When BiVSe4 [#10] is calculated with PBE+D3(BJ) (remark: doubtful: the cell's symmetry or starting geometry may have kept it from a lower structure), the mean distance to the nearest neighbour is 2.555 Å.
When the (001) face of HfTa2Ge6 [#21] (d_slab = 20.5 Å) is calculated with DFT-r2SCAN, the mean distance to the nearest neighbour is 2.670 Å, the distance between the film's outermost nuclei is 18.54 Å and the shortest distance between two atoms is 2.580 Å.
We ran DFT-PBEsol on the (001) face of Ta2CrSi6 [#21] (d_slab = 12.9 Å) (remark: doubtful) and found that its mean distance to the nearest neighbour is 2.490 Å, its distance between the film's outermost nuclei is 10.71 Å and its shortest distance between two atoms is 2.437 Å.
When the (11-20) face of B2NP [#160] (d_slab = 10.2 Å) is calculated with DFT-PBE, the mean distance to the nearest neighbour is 1.645 Å, the distance between the film's outermost nuclei is 9.562 Å and the shortest distance between two atoms is 1.485 Å.
We ran DFT-PBEsol on the (10-10) face of CoMn [#166] (d_slab = 3.5 Å) (remark: doubtful) and found that its mean distance to the nearest neighbour is 2.257 Å, its distance between the film's outermost nuclei is 2.464 Å and its shortest distance between two atoms is 2.241 Å.
We ran DFT-r2SCAN on a 2D sheet of SiGe5P6 and found that its mean distance to the nearest neighbour is 2.319 Å, its height between the outermost atoms is 4.831 Å, its lattice constant a is 3.602 Å, its lattice constant b is 21.14 Å, its mean distance from Ge to its 4 nearest neighbours is 2.368 Å and its mean distance from Si to its 4 nearest neighbours is 2.306 Å.
When a 2D sheet of ZrPtSe2Te2 [#6] (1 monolayer) is calculated with PBE+D3(BJ), the mean distance to the nearest neighbour is 2.618 Å, the height between the outermost atoms is 3.516 Å, the lattice constant a is 3.819 Å and the lattice constant b is 6.346 Å.
When the (110) face of Al2Cu [#71] (d_slab = 6.8 Å) is calculated with DFT-PBE, the mean distance to the nearest neighbour is 2.686 Å, the distance between the film's outermost nuclei is 4.663 Å and the shortest distance between two atoms is 2.654 Å.